With DFT-r2SCAN, we obtain for Sc2NiSi in Amm2 a principal EFG component V_zz at the Ni site of 5.52 ×10²¹ V/m², an EFG asymmetry parameter η at the Ni site of 0.31, an absolute value of eQV_zz/h at the nickel nucleus of 21.6 MHz, a highest Ni NQR frequency of 11.0 MHz, a principal EFG component V_zz at the Si site of 2.69 ×10²¹ V/m² and an EFG asymmetry parameter η at the Si site of 0.05.
With r2SCAN+rVV10, we obtain for TlCr2Se4 in P2/m, monoclinic a principal EFG component V_zz at the Tl site of -12.1 ×10²¹ V/m² and an EFG asymmetry parameter η at the Tl site of 0.18.
With r2SCAN+rVV10, we obtain for AcSb3S6 in P21/m, monoclinic a principal EFG component V_zz at the Ac site of -12.6 ×10²¹ V/m² and an EFG asymmetry parameter η at the Ac site of 0.22.
With r2SCAN+rVV10, we obtain for MnGe6Se8 in R-3, rhombohedral a principal EFG component V_zz at the Mn site of 0.38 ×10²¹ V/m², an EFG asymmetry parameter η at the Mn site of 0.00, an absolute value of eQV_zz/h at the manganese nucleus of 3.04 MHz, a highest Mn NQR frequency of 0.912 MHz, a principal EFG component V_zz at the Ge site of -6.63 ×10²¹ V/m² and an EFG asymmetry parameter η at the Ge site of 0.17.
With DFT-r2SCAN, we obtain for Mg2Ag5In2 in Amm2, orthorhombic a principal EFG component V_zz at the Mg site of 0.59 ×10²¹ V/m², an EFG asymmetry parameter η at the Mg site of 0.01, an absolute value of eQV_zz/h at the magnesium nucleus of 2.86 MHz and a highest Mg NQR frequency of 0.858 MHz.
Calculations on NaTiP2O7 in P21/c with r2SCAN+U yield a principal EFG component V_zz at the Na site of -0.95 ×10²¹ V/m², an EFG asymmetry parameter η at the Na site of 0.23, an absolute value of eQV_zz/h at the sodium nucleus of 2.39 MHz, a highest Na NQR frequency of 1.21 MHz, a principal EFG component V_zz at the Ti site of 8.40 ×10²¹ V/m² and an EFG asymmetry parameter η at the Ti site of 0.80.
With DFT-r2SCAN, we obtain for La4AgGa in P4/mcc, tetragonal a principal EFG component V_zz at the Ga site of 7.47 ×10²¹ V/m², an EFG asymmetry parameter η at the Ga site of 0.00, an absolute value of eQV_zz/h at the gallium nucleus of 30.9 MHz and a highest Ga NQR frequency of 15.4 MHz.
Calculations on BaRhPdIn2 in P4/nmm with DFT-r2SCAN yield a principal EFG component V_zz at the Ba site of -0.99 ×10²¹ V/m², an EFG asymmetry parameter η at the Ba site of 0.00, an absolute value of eQV_zz/h at the barium nucleus of 5.66 MHz, a highest Ba NQR frequency of 2.83 MHz, a principal EFG component V_zz at the Rh site of -3.75 ×10²¹ V/m² and an EFG asymmetry parameter η at the Rh site of 0.00.
Calculations on HoNiAl4 in Cmcm with DFT-r2SCAN yield a principal EFG component V_zz at the Ni site of -1.95 ×10²¹ V/m², an EFG asymmetry parameter η at the Ni site of 0.94, an absolute value of eQV_zz/h at the nickel nucleus of 7.62 MHz and a highest Ni NQR frequency of 4.33 MHz.
With r2SCAN+rVV10, we obtain for C2H6N4NaO4P in C2/c, monoclinic a principal EFG component V_zz at the P site of -6.67 ×10²¹ V/m² and an EFG asymmetry parameter η at the P site of 0.40.
Calculations on SmRh4B4 in P42/nmc with DFT-r2SCAN yield a principal EFG component V_zz at the Rh site of -3.02 ×10²¹ V/m², an EFG asymmetry parameter η at the Rh site of 0.62, a principal EFG component V_zz at the B site of -0.41 ×10²¹ V/m², an EFG asymmetry parameter η at the B site of 0.49, an absolute value of eQV_zz/h at the boron nucleus of 0.404 MHz and a highest B NQR frequency of 0.210 MHz.
Calculations on K2LiAlP2 in Ibam, orthorhombic with DFT-r2SCAN yield a principal EFG component V_zz at the K site of -0.67 ×10²¹ V/m², an EFG asymmetry parameter η at the K site of 0.21, an absolute value of eQV_zz/h at the potassium nucleus of 0.971 MHz, a highest K NQR frequency of 0.489 MHz, a principal EFG component V_zz at the Li site of 0.125 ×10²¹ V/m² and an EFG asymmetry parameter η at the Li site of 0.07.
With DFT-r2SCAN, we obtain for MgNi7Sb2 in I4/mmm, tetragonal a principal EFG component V_zz at the Mg site of -0.29 ×10²¹ V/m², an EFG asymmetry parameter η at the Mg site of 0.00, an absolute value of eQV_zz/h at the magnesium nucleus of 1.41 MHz, a highest Mg NQR frequency of 0.424 MHz, a principal EFG component V_zz at the Sb site of -9.50 ×10²¹ V/m² and an EFG asymmetry parameter η at the Sb site of 0.00.
With r2SCAN+U, we obtain for Rb3Cd2MnF9 in P-3m1 a principal EFG component V_zz at the Cd site of -0.23 ×10²¹ V/m², an EFG asymmetry parameter η at the Cd site of 0.05, a principal EFG component V_zz at the Mn site of 0.20 ×10²¹ V/m², an EFG asymmetry parameter η at the Mn site of 0.02, an absolute value of eQV_zz/h at the manganese nucleus of 1.60 MHz and a highest Mn NQR frequency of 0.480 MHz.
With DFT-r2SCAN, we obtain for CuInZrSe2S in Cmcm, orthorhombic a principal EFG component V_zz at the Cu site of 1.74 ×10²¹ V/m², an EFG asymmetry parameter η at the Cu site of 0.52, an absolute value of eQV_zz/h at the copper nucleus of 9.25 MHz, a highest Cu NQR frequency of 4.83 MHz, a principal EFG component V_zz at the In site of 1.08 ×10²¹ V/m² and an EFG asymmetry parameter η at the In site of 0.44.
With r2SCAN+rVV10, we obtain for Ba2OSe in P4/nmm, tetragonal a principal EFG component V_zz at the O site of -1.10 ×10²¹ V/m², an EFG asymmetry parameter η at the O site of 0.00, an absolute value of eQV_zz/h at the oxygen nucleus of 0.680 MHz, a highest O NQR frequency of 0.204 MHz, a principal EFG component V_zz at the Se site of -2.30 ×10²¹ V/m² and an EFG asymmetry parameter η at the Se site of 0.00.
Calculations on β-GaS in P63/mmc with r2SCAN+rVV10 yield a principal EFG component V_zz at the Ga site of -8.45 ×10²¹ V/m², an EFG asymmetry parameter η at the Ga site of 0.00, an absolute value of eQV_zz/h at the gallium nucleus of 35.0 MHz, a highest Ga NQR frequency of 17.5 MHz, a principal EFG component V_zz at the S site of -5.72 ×10²¹ V/m² and an EFG asymmetry parameter η at the S site of 0.00.
Calculations on AgAu6In in Amm2 with DFT-r2SCAN yield a principal EFG component V_zz at the Ag site of 2.21 ×10²¹ V/m², an EFG asymmetry parameter η at the Ag site of 0.94, a principal EFG component V_zz at the In site of -1.17 ×10²¹ V/m², an EFG asymmetry parameter η at the In site of 0.17, an absolute value of eQV_zz/h at the indium nucleus of 21.9 MHz and a highest In NQR frequency of 3.63 MHz.
With DFT-r2SCAN, we obtain for MnPtZn in P-62m, hexagonal a principal EFG component V_zz at the Mn site of -2.45 ×10²¹ V/m², an EFG asymmetry parameter η at the Mn site of 0.16, an absolute value of eQV_zz/h at the manganese nucleus of 19.5 MHz, a highest Mn NQR frequency of 5.82 MHz, a principal EFG component V_zz at the Zn site of 5.01 ×10²¹ V/m² and an EFG asymmetry parameter η at the Zn site of 0.73.
Calculations on Zr4FeCoAs2 in Pm, monoclinic with DFT-r2SCAN yield a principal EFG component V_zz at the Fe site of 4.63 ×10²¹ V/m², an EFG asymmetry parameter η at the Fe site of 0.41, a principal EFG component V_zz at the Co site of -2.54 ×10²¹ V/m², an EFG asymmetry parameter η at the Co site of 0.66, an absolute value of eQV_zz/h at the cobalt nucleus of 25.8 MHz and a highest Co NQR frequency of 5.28 MHz.
With DFT-r2SCAN, we obtain for magnesium bichromate in P21, monoclinic a principal EFG component V_zz at the Mg site of 2.43 ×10²¹ V/m², an EFG asymmetry parameter η at the Mg site of 0.86, an absolute value of eQV_zz/h at the magnesium nucleus of 11.7 MHz and a highest Mg NQR frequency of 3.16 MHz.
Calculations on Ni2CuZn6 in P-3m1, trigonal with DFT-r2SCAN yield a principal EFG component V_zz at the Ni site of -0.45 ×10²¹ V/m², an EFG asymmetry parameter η at the Ni site of 0.00, an absolute value of eQV_zz/h at the nickel nucleus of 1.78 MHz, a highest Ni NQR frequency of 0.889 MHz, a principal EFG component V_zz at the Cu site of 0.27 ×10²¹ V/m² and an EFG asymmetry parameter η at the Cu site of 0.00.
Calculations on Cs3NaPb2F9 in P-3m1, trigonal with DFT-r2SCAN yield a principal EFG component V_zz at the Na site of 0.13 ×10²¹ V/m², an EFG asymmetry parameter η at the Na site of 0.00, an absolute value of eQV_zz/h at the sodium nucleus of 0.338 MHz, a highest Na NQR frequency of 0.169 MHz, a principal EFG component V_zz at the Pb site of -2.07 ×10²¹ V/m² and an EFG asymmetry parameter η at the Pb site of 0.00.
With r2SCAN+rVV10, we obtain for BaMnZnP in P4/nmm, tetragonal a principal EFG component V_zz at the P site of -0.65 ×10²¹ V/m² and an EFG asymmetry parameter η at the P site of 0.00.